Simulation summary

r2SCAN meta-GGA predicts that the V-W-Mo compound VW5Mo4 (P4/mmm) has a Bader partial charge averaged over V sites of 0.79 e, a Bader partial charge averaged over W sites of -0.20 e and a Bader partial charge averaged over Mo sites of 0.05 e.
r2SCAN meta-GGA gives Ba2Ag7Zn2 (C2/m) a Bader partial charge averaged over Ba sites of 1.27 e, a Bader partial charge averaged over Ag sites of -0.39 e and a Bader partial charge averaged over Zn sites of 0.08 e.
r2SCAN meta-GGA gives Mg2CdO2(SO4) (P-1) a Bader partial charge averaged over Mg sites of 1.77 e, a Bader partial charge averaged over Cd sites of 1.28 e, a Bader partial charge averaged over S sites of 4.11 e and a Bader partial charge averaged over O sites of -1.49 e.
r2SCAN meta-GGA gives the La-Mg-Al compound La5Mg4Al4 (I4/m) a Bader partial charge averaged over La sites of 0.99 e, a Bader partial charge averaged over Mg sites of 1.15 e and a Bader partial charge averaged over Al sites of -2.39 e.
r2SCAN meta-GGA predicts that the Y-Pd-Pt-In compound YPdPtIn (P-3m1) has a Bader partial charge averaged over Y sites of 1.80 e, a Bader partial charge averaged over Pd sites of -0.91 e, a Bader partial charge averaged over Pt sites of -1.36 e and a Bader partial charge averaged over In sites of 0.46 e.
r2SCAN meta-GGA predicts that the sodium calcium sulfide Na2CaS3 (P-1) has a Bader partial charge averaged over Na sites of 0.86 e, a Bader partial charge averaged over Ca sites of 1.50 e and a Bader partial charge averaged over S sites of -1.07 e.
r2SCAN meta-GGA predicts that the Y-Ni-Al compound YNi4Al8 (I4/mmm) has a Bader partial charge averaged over Y sites of 1.54 e, a Bader partial charge averaged over Ni sites of -2.20 e and a Bader partial charge averaged over Al sites of 0.91 e.
r2SCAN+rVV10 gives the cesium lead copper bromide Cs2PbCu2Br6 (C2/m) a Bader partial charge averaged over Cs sites of 0.87 e, a Bader partial charge averaged over Pb sites of 1.17 e, a Bader partial charge averaged over Cu sites of 0.49 e and a Bader partial charge averaged over Br sites of -0.65 e.